formula; system; functional; remark; result
monoclinic Pd7Se2 (001) contact on hexagonal molybdenum diselenide (0001); -; r2SCAN+rVV10 with HSE06 band edges; this method failed a lab check: a barrier's change between two metals on one substrate; "electron barrier 0.69 eV; hole barrier 0.71 eV"
β-Ga2O3 (001) with a vanadium monoboride overlayer; -; r2SCAN with HSE06 band edges; this method failed its lab check; "electron barrier 0.11 eV; hole barrier 4.08 eV"
cubic cobalt (110) contact on trigonal germanium dioxide (10-11); -; r2SCAN+rVV10 with HSE06 band edges; this method failed a lab check: a barrier's change between two metals on one substrate; "electron barrier 0.88 eV; hole barrier 4.56 eV"
amorphous lutetium oxide in contact with SiGe; -; r2SCAN with hybrid band edges; "a learned potential made the glass; this method failed its lab check"; "electron barrier 2.129 eV; hole barrier 2.485 eV"
Zr5Pb3 on 6H-SiC(0001); -; r2SCAN with HSE06 band edges; this method failed its lab check; "electron barrier 0.87 eV; hole barrier 2.04 eV"
monoclinic Ni3Sn4 (100) contact on orthorhombic bismuth niobate (100); -; r2SCAN+rVV10 with HSE06 band edges; this method failed a lab check: a barrier's change between two metals on one substrate; "electron barrier 1.24 eV; hole barrier 2.90 eV"
NiBi2 on AlN(10-10); -; r2SCAN with HSE06 band edges; this method failed its lab check; "electron barrier 2.97 eV; hole barrier 2.63 eV"
Pt2Ga3 on 4H-SiC(000-1); -; r2SCAN with HSE06 band edges; this method failed its lab check; "electron barrier 1.29 eV; hole barrier 1.84 eV"
beryllium telluride (001) with a Sc5Si3 overlayer; -; r2SCAN with HSE06 band edges; this method failed its lab check; "electron barrier 1.24 eV; hole barrier 1.17 eV"
Pm-3m ScAl3(100) on F-43m ScPtSb(100); -; r2SCAN+rVV10 with HSE06 band edges; this method failed a lab check: a barrier's change between two metals on one substrate; "electron barrier 0.91 eV; hole barrier -0.13 eV"
germanium (100) with a RuZn3 overlayer; -; r2SCAN with HSE06 band edges; this method failed its lab check; "electron barrier 0.63 eV; hole barrier 0.02 eV"
Si(001)/PtSi(001) heterointerface with Se atoms occupying Si sites; 0.84 x 10^14 cm^-2; r2SCAN; "the Fermi level reaches a band edge; an idealized interface; this method failed its lab check"; "electron barrier 0.46 eV; hole barrier 0.32 eV"
PtSn2 on GaN(000-1); -; r2SCAN with HSE06 band edges; this method failed its lab check; "electron barrier 1.55 eV; hole barrier 1.60 eV"
N_C at the Ti3SiC2(0001)/4H-SiC(0001) interface; 3.05 x 10^14 cm^-2; HSE06; "the cell has a built-in field; an idealized interface; the same calculation in r2SCAN failed its lab check on Si and Ge"; "electron barrier 1.01 eV; hole barrier 2.12 eV"
cubic thorium mononitride (100) contact on orthorhombic ScAlN2 (010) [wurtzite (10-10)]; -; r2SCAN+rVV10 with HSE06 band edges; this method failed a lab check: a barrier's change between two metals on one substrate; "electron barrier 1.45 eV; hole barrier 2.76 eV"
cubic thorium mononitride (110) contact on cubic cuprous oxide (110); -; r2SCAN+rVV10 with HSE06 band edges; this method failed a lab check: a barrier's change between two metals on one substrate; "electron barrier 0.67 eV; hole barrier 1.28 eV"
zinc (0001) on top of magnesium tungstate (−111); -; r2SCAN+rVV10 with HSE06 band edges; -; electron barrier 0.46 eV
P63/mmc Ti3Al(10-10) on R-3m RbNdSe2(0001); -; r2SCAN+rVV10 with HSE06 band edges; "this method failed a lab check: a barrier's change between two metals on one substrate; 4f levels left out"; "electron barrier 2.45 eV; hole barrier 0.06 eV"
6H-SiC (0001) with an Y5Ge3 overlayer; -; r2SCAN with HSE06 band edges; this method failed its lab check; "electron barrier 1.44 eV; hole barrier 1.47 eV"
aluminum nitride (0001) with a TaIr overlayer; -; r2SCAN with HSE06 band edges; this method failed its lab check; "electron barrier 2.12 eV; hole barrier 3.49 eV"
cubic LaNi2 (111) contact on orthorhombic CsS (010); -; r2SCAN+rVV10 with HSE06 band edges; this method failed a lab check: a barrier's change between two metals on one substrate; "electron barrier 1.08 eV; hole barrier 1.62 eV"
AlGaN2 (000-1) with a thallium overlayer; -; r2SCAN with HSE06 band edges; this method failed its lab check; "electron barrier 3.08 eV; hole barrier 1.11 eV"
Pmmn Cu3Al(001) on Fm-3m KH(100); -; r2SCAN+rVV10 with HSE06 band edges; this method failed a lab check: a barrier's change between two metals on one substrate; "electron barrier 0.71 eV; hole barrier 3.80 eV"
orthorhombic Ru5Si3 (010) contact on orthorhombic scandium(III) selenide (001); -; r2SCAN+rVV10 with HSE06 band edges; this method failed a lab check: a barrier's change between two metals on one substrate; "electron barrier 0.39 eV; hole barrier 0.86 eV"